Computed values

| Compound | System | Method | Remark | Result |
|---|---|---|---|---|
| SiN(CH₃)₂ on (131)-oriented C54 TiSi₂ with a mixed Si/Ti terminating layer (crystal axes chosen so that a < b < c) | - | rev-vdW-DF2 | - | nearest-neighbour N_ads–Ti_surf distance 2.20 Å; d_min(Si_ads-Si_surf) 2.41 Å; nearest-neighbour Si_ads–Ti_surf distance 2.75 Å; intra-adsorbate C–N bond length 1.48 Å; intra-adsorbate N–Si bond length 1.90 Å |
| Sn(NMe2)4 adsorbed on bare TiN(100) | coverage 0.86 per nm², intact | r2SCAN+rVV10 | at best metastable, as a reacted form is lower in r2SCAN+rVV10 | shortest interfacial N-Ti bond, adsorbate N to substrate Ti 2.53 Å; largest change in Sn-N bond length on adsorption 0.084 Å; largest change in C-N bond length on adsorption 0.029 Å |
| SiN(CH₃)₂ adsorbed on the Si-terminated TiSi(210) surface (b < c < a) | - | rev-vdW-DF2 | - | nearest-neighbour N_ads–Ti_surf distance 2.19 Å; d_min(Si_ads-Si_surf) 2.40 Å; nearest-neighbour Si_ads–Ti_surf distance 2.58 Å; intra-adsorbate C–N bond length 1.48 Å; intra-adsorbate N–Si bond length 1.86 Å |
| SiMe3(NMe2) adsorbed on hydroxylated anatase TiO2(001), with 4.7 terminal OH per nm² | coverage 0.78 per nm², intact | r2SCAN+rVV10 | the real surface's reconstruction is left out; at best metastable, as a reacted form is lower in r2SCAN+rVV10 | shortest interfacial N-Ti bond, adsorbate N to substrate Ti 2.44 Å; largest change in Si-N bond length on adsorption 0.082 Å; largest change in C-N bond length on adsorption 0.036 Å; largest change in C-H bond length on adsorption -0.014 Å |